Simulation summary

DFT-PBEsol run on (2×1)-reconstructed Si(100) surface with each dimer atom capped by a single H, band of the C-H stretch of CH2 bonded to C and N (the higher in wavenumber of 2 such; one mode per cell) at the reacting site after the step Si-H* + Hf(NEtMe)4 → Si-NEtMe* + HfH(NEtMe)3, cell area 1.2 nm² (remark: not checked against measurements; the product may have lower forms; rough, from few k-points) finished: total in-plane IR intensity per cell (both components added) = 9.8 km/mol
r²SCAN+rVV10 run on SiO₂(101) (α-cristobalite, 4.9 single silanols/nm²), band of the antisymmetric deformation of CH3 bonded to N (the higher in wavenumber of 2 such; 3 modes per cell) at the reacting site after the step O-Hf(C5H5)(NMe2)2* → O-HfH(C5H5)(NMe2)* + MeN=CH2 (earlier: HfCp(NMe2)3 binds at O-H and loses NMe2 as HNMe2), cell area 1.6 nm² (remark: not checked against measurements; the product may have lower forms) finished: absolute IR intensity A per cell (E-field perpendicular to the surface) = 8.5 km/mol